DFT results

- In-Ga-Zn oxide (amorphous, 2:1:1 metal atomic ratio), nearest metal to an H on metal at an O vacancy holding two H (charge 0): LAK on r2SCAN geometries (remark: such values missed their lab check; a learned potential made the glass; some sites include a lasting rearrangement of the glass) absolute ⁷¹Ga C_Q (mean of 4 sites where that metal is Ga) 24.1 MHz, magnitude of the weakest ⁷¹Ga NMR quadrupolar coupling C_Q among 4 such Ga sites 21.0 MHz, maximum absolute ⁷¹Ga quadrupolar coupling constant C_Q among 4 sites where that atom is Ga 31.9 MHz, 1σ variability of the ⁷¹Ga QCC magnitude (C_Q) among 4 Ga sites 5.3 MHz
- underdense amorphous InGaZnO₄ of density 5.53 g/cm³, nearest metal to an H on metal at an O vacancy holding one H (charge -1; with two electrons trapped on metals): HSE06 on r2SCAN geometries (remark: such values missed their lab check; a learned potential made the glass; some sites may ionize in a larger cell; some sites aren't minima in HSE06; some sites include a lasting rearrangement of the glass; most sites are probably less stable than at charge +1) absolute ⁷¹Ga C_Q (mean of 14 sites where that metal is Ga) 20.7 MHz, magnitude of the weakest ⁷¹Ga NMR quadrupolar coupling C_Q among 14 such Ga sites 11.2 MHz, maximum absolute ⁷¹Ga quadrupolar coupling constant C_Q among 14 sites where that atom is Ga 34.5 MHz, 1σ variability of the ⁷¹Ga QCC magnitude (C_Q) among 14 Ga sites 6.5 MHz
- non-crystalline Ga-Zn oxide of metal composition Ga:Zn = 2:1, nearest metal to an H on metal at an O vacancy holding one H (charge -1; with two electrons trapped on metals): DFT (r2SCAN) (remark: such values missed their lab check; a learned potential made the glass; most sites are probably less stable than at charge +1) absolute ⁷¹Ga C_Q (mean of 4 sites where that metal is Ga) 23.0 MHz, magnitude of the weakest ⁷¹Ga NMR quadrupolar coupling C_Q among 4 such Ga sites 12.5 MHz, maximum absolute ⁷¹Ga quadrupolar coupling constant C_Q among 4 sites where that atom is Ga 39.8 MHz, 1σ variability of the ⁷¹Ga QCC magnitude (C_Q) among 4 Ga sites 12.0 MHz
- In-Ga-Zn oxide (amorphous, 5:1:6 metal atomic ratio), nearest metal to an H on metal at an O vacancy holding one H (charge -1; with two electrons trapped on metals): LAK on r2SCAN geometries (remark: such values missed their lab check; a learned potential made the glass; most sites may ionize in a larger cell; some sites aren't minima in HSE06; some sites include a lasting rearrangement of the glass; most sites are probably less stable than at charge +1) absolute ⁷¹Ga C_Q (mean of 4 sites where that metal is Ga) 19.0 MHz, magnitude of the weakest ⁷¹Ga NMR quadrupolar coupling C_Q among 4 such Ga sites 15.3 MHz, maximum absolute ⁷¹Ga quadrupolar coupling constant C_Q among 4 sites where that atom is Ga 25.7 MHz, 1σ variability of the ⁷¹Ga QCC magnitude (C_Q) among 4 Ga sites 4.6 MHz
- In-Ga-Zn oxide (amorphous, 1:2:1 metal atomic ratio), metal atom (of those within 4 Å) whose 1s level changes most at interstitial H (charge +1): HSE06 on r2SCAN geometries (remark: such values missed their lab check; a learned potential made the glass; some sites include a lasting rearrangement of the glass) maximum absolute ⁷¹Ga quadrupolar coupling constant C_Q among 5 sites where that atom is Ga 23.6 MHz, 1σ variability of the ⁷¹Ga QCC magnitude (C_Q) among 5 Ga sites 4.6 MHz
- amorphous In-Ga-Zn oxide (In:Ga:Zn = 1:3:6), nearest metal to an H on metal at an O vacancy holding two H (charge +2): DFT (r2SCAN) (remark: such values missed their lab check; a learned potential made the glass; some sites aren't minima in HSE06; some sites include a lasting rearrangement of the glass) absolute ⁷¹Ga C_Q (mean of 4 sites where that metal is Ga) 19.4 MHz, magnitude of the weakest ⁷¹Ga NMR quadrupolar coupling C_Q among 4 such Ga sites 11.1 MHz, maximum absolute ⁷¹Ga quadrupolar coupling constant C_Q among 4 sites where that atom is Ga 26.6 MHz, 1σ variability of the ⁷¹Ga QCC magnitude (C_Q) among 4 Ga sites 6.4 MHz
- In-Ga-Zn oxide (amorphous, 1:4:1 metal atomic ratio), nearest metal to an H on metal at interstitial H (charge -1): HSE06 on r2SCAN geometries (remark: such values missed their lab check; a learned potential made the glass; some sites include a lasting rearrangement of the glass; most sites probably have a lower form) absolute ⁷¹Ga C_Q (mean of 6 sites where that metal is Ga) 19.8 MHz, magnitude of the weakest ⁷¹Ga NMR quadrupolar coupling C_Q among 6 such Ga sites 10.9 MHz, maximum absolute ⁷¹Ga quadrupolar coupling constant C_Q among 6 sites where that atom is Ga 24.0 MHz, 1σ variability of the ⁷¹Ga QCC magnitude (C_Q) among 6 Ga sites 5.1 MHz
- amorphous In-Ga-Zn oxide (In:Ga:Zn = 1:1:2), metal atom (of those within 4 Å) whose 1s level changes most at interstitial H (charge +1): LAK on r2SCAN geometries (remark: such values missed their lab check; a learned potential made the glass) absolute ⁷¹Ga C_Q (mean of 7 sites where that metal is Ga) 17.4 MHz, magnitude of the weakest ⁷¹Ga NMR quadrupolar coupling C_Q among 7 such Ga sites 7.0 MHz, maximum absolute ⁷¹Ga quadrupolar coupling constant C_Q among 7 sites where that atom is Ga 27.8 MHz, 1σ variability of the ⁷¹Ga QCC magnitude (C_Q) among 7 Ga sites 6.6 MHz